DFT results

pristine Cu(111), F atom (bonded to C; one of 6 alike) of intact adsorbed hexafluoroacetylacetone (enol), 1.14 nm⁻² coverage by r²SCAN ΔSCF on r²SCAN+rVV10 geometries (remark: not checked against measurements) => core-level F 1s binding-energy shift (relative to F bonded to C in gaseous Hhfac, a mean over 6 such atoms, after adding the adsorbate-free surface's work function) -2.30 eV, initial-state part of the F 1s shift (relative to F bonded to C in gaseous Hhfac, a mean over 6 such atoms, after adding the adsorbate-free surface's work function) -0.34 eV, final-state (screening) part of the F 1s shift (relative to F bonded to C in gaseous Hhfac, a mean over 6 such atoms, after adding the adsorbate-free surface's work function) -1.96 eV
hydroxylated (-111) surface of monoclinic HfO₂ with 2.3 terminal and 2.3 bridging OH groups per nm², F atom (bonded to S; 2.6 Å above the adsorbate-free surface's top heavy atom) of intact adsorbed SF4, 0.76 nm⁻² coverage by PBEsol ΔSCF on r²SCAN+rVV10 geometries (remark: not checked against measurements; partly dissociated, with a bond stretched by over 18%; at best metastable, as a reacted form is lower) => core-level F 1s binding-energy shift (relative to F bonded to S in gaseous SF4, 1.56 Å from its heavy neighbour) -2.65 eV
4H-SiC, defect pair of F at an interstitial site and a vanadium substitutional on Si, 4H polytype, charge +2, on the Si site with 4 C at 1.88 to 1.89 Å, atom: F with 1 C at 1.46 Å and 1 V at 1.88 Å, part of the defect by r²SCAN ΔSCF (remark: such values missed their lab check, which had only other elements) => core-level F 1s binding-energy shift (relative to F on C's site at charge +1) -0.17 eV, initial-state part of the F 1s shift (relative to F on C's site at charge +1) 0.03 eV, final-state (screening) part of the F 1s shift (relative to F on C's site at charge +1) -0.20 eV
bare MgO (100) substrate, F atom (in C5HF6O2; bonded to C; one of 6 alike) of reacted hexafluoroacetylacetone (enol) (split into C5HF6O2 (on Mg) and H (on O)), 0.71 nm⁻² coverage by r²SCAN ΔSCF on r²SCAN+rVV10 geometries (remark: not checked against measurements; other products may be lower) => core-level F 1s binding-energy shift (relative to F bonded to C in gaseous Hhfac, a mean over 6 such atoms) -1.46 eV, initial-state part of the F 1s shift (relative to F bonded to C in gaseous Hhfac, a mean over 6 such atoms) -0.33 eV, final-state (screening) part of the F 1s shift (relative to F bonded to C in gaseous Hhfac, a mean over 6 such atoms) -1.13 eV
pristine Ru(0001), F atom (bonded to 3 Ru of the surface) of reacted SF4 (split into F3S (on Ru) and F (on Ru)), 0.99 nm⁻² coverage by RPBE ΔSCF on r²SCAN+rVV10 geometries (remark: not checked against measurements; other products may be lower) => core-level F 1s binding-energy shift (relative to F bonded to S in gaseous SF4, a mean over 4 such atoms, after adding the adsorbate-free surface's work function) -5.72 eV
pristine (0001) facet of β-phase Si₃N₄, F atom (in CHF; bonded to C) of reacted CHF3 (split into CHF (on N) and 2 × F (on Si)), 0.67 nm⁻² coverage by PBEsol ΔSCF on r²SCAN+rVV10 geometries (remark: not checked against measurements; the surface is metastable, as it has a lower form; other products may be lower; less sure, as electrons probably drifted into a level that the hole pulls down) => core-level F 1s binding-energy shift (relative to F bonded to C in gaseous CHF3) -0.79 eV
zinc blende CdTe, F substitutional on Te, charge -1, atom: F with 2 Cd at 2.21 to 2.22 Å, part of the defect by HSE06 ΔSCF on r²SCAN geometries (remark: such values missed their lab check, which had only other elements) => core-level F 1s binding-energy shift (relative to F on Te's site at charge +1) -0.78 eV
amorphous Al2O3 with 7.2 OH per nm², F atom (bonded to Ta; one of 4 alike) of intact adsorbed TaF5, coverage 0.90 per nm² by r²SCAN ΔSCF on r²SCAN+rVV10 geometries (remark: not checked against measurements; one small patch, and a learned potential made the glass; the surface is metastable, as it has a lower form; a bond of the surface opens) => core-level F 1s binding-energy shift (relative to F bonded to Ta in gaseous TaF5, a mean over 5 such atoms) -3.56 eV, initial-state part of the F 1s shift (relative to F bonded to Ta in gaseous TaF5, a mean over 5 such atoms) -2.51 eV, final-state (screening) part of the F 1s shift (relative to F bonded to Ta in gaseous TaF5, a mean over 5 such atoms) -1.05 eV
pristine Rh(111), F atom (bonded to 3 Rh of the surface; one of 2 alike) of the adsorbed product of the step WF5* → WF4* + F* (earlier: WF6 dissociates at its bond to F), 1.01 nm⁻² coverage by RPBE ΔSCF on r²SCAN+rVV10 geometries (remark: not checked against measurements; the product may have lower forms) => core-level F 1s binding-energy shift (relative to F bonded to W in gaseous WF6, after adding the adsorbate-free surface's work function) -5.47 eV
TiO₂(110) (rutile, clean surface), F atom (bonded to 3 Ti of the surface) of reacted MoF6 (split into F4MoO (with O from the slab, on O and Ti) and 2 × F (on Ti)), 0.87 nm⁻² coverage by PBEsol ΔSCF on r²SCAN+rVV10 geometries (remark: not checked against measurements; other products may be lower) => core-level F 1s binding-energy shift (relative to F bonded to Mo in gaseous MoF6) -1.88 eV
wurtzite ZnO(10-10) hydroxylated to 3.0 terminal and 3.0 bridging OH plus 3.0 adsorbed H₂O per nm², F atom (in F5W; bonded to W; accepting an H bond from O; one of 4 alike) of the adsorbed product of the step O-H* + WF6 → O-WF5* + HF, 0.75 nm⁻² coverage by r²SCAN ΔSCF on r²SCAN+rVV10 geometries (remark: not checked against measurements; the product may have lower forms; less sure, as electrons probably drifted into a level that the hole pulls down) => core-level F 1s binding-energy shift (relative to F bonded to W in gaseous WF6) -2.68 eV, final-state (screening) part of the F 1s shift (relative to F bonded to W in gaseous WF6) -1.00 eV
Si(111) surface with each topmost Si atom capped by one CH₃, F atom (bonded to Si of the surface) of reacted XeF2 (split into Xe (with no bond to the surface), CH3F (with CH3 from the slab, with no bond to the surface) and F (on Si)), 0.87 nm⁻² coverage by HSE06 ΔSCF on r²SCAN+rVV10 geometries (remark: not checked against measurements; other products may be lower) => core-level F 1s binding-energy shift (relative to F bonded to Xe in gaseous XeF2) -1.83 eV
hydroxylated monoclinic ZrO2(-111), with 4.5 bridging OH per nm², F atom (bonded to C; one of 2 alike) of intact adsorbed hexafluorobutadiene, coverage 0.75 per nm² by r²SCAN ΔSCF on r²SCAN+rVV10 geometries (remark: not checked against measurements) => core-level F 1s binding-energy shift (relative to F bonded to C in gaseous C4F6, F-C 1.31 Å) -1.70 eV, initial-state part of the F 1s shift (relative to F bonded to C in gaseous C4F6, F-C 1.31 Å) -0.72 eV, final-state (screening) part of the F 1s shift (relative to F bonded to C in gaseous C4F6, F-C 1.31 Å) -0.98 eV